(20-25) BaIn$_3$Ta$_4$O$_{12}$ surface (R-3m, #166) by DFT-r2SCAN (remark: perhaps lowered by a distortion) → E$_{surf}$ 0.9 J/m^2
(10-14) Ti$_5$N$_4$ surface (P-3m1, #164) by DFT-r2SCAN → E$_{surf}$ 1.8 J/m^2
(111) half-Heusler TiIrAs surface (F-43m, #216) by DFT-r2SCAN (remark: may be polar) → E$_{surf}$ 1.8 J/m^2
(10-2) double perovskite Ca$_2$MgTeO$_6$ surface by DFT-r2SCAN → E$_{surf}$ 1.5 J/m^2
3R-TaSe2 (R3m), (0001) surface by r²SCAN+D4 → E$_{surf}$ 0.1 J/m^2
BaSrSiO4 (Pnma), (100) surface by DFT-r2SCAN → E$_{surf}$ 0.8 J/m^2
(21-31) phenakite-type LiGaGeO$_4$ surface by DFT-r2SCAN (remark: perhaps lowered by a distortion) → E$_{surf}$ 1.4 J/m^2
(111) AgCuI$_2$ surface (I-42d, #122) by DFT-r2SCAN → E$_{surf}$ 0.1 J/m^2
Cu23O12 (P222), (001) surface by r²SCAN+U+rVV10 → E$_{surf}$ 0.6 J/m^2
(100) Ca$_2$Hf$_3$O$_8$ surface (C2/m, #12) by DFT-r2SCAN → E$_{surf}$ 0.8 J/m^2
(010) ZrGe$_8$Si$_3$Se$_{24}$ surface (P1, #1) by r²SCAN+rVV10 → E$_{surf}$ 0.5 J/m^2
(0001) Pt$_8$Pb surface (R-3m, #166) by DFT-r2SCAN → E$_{surf}$ 0.8 J/m^2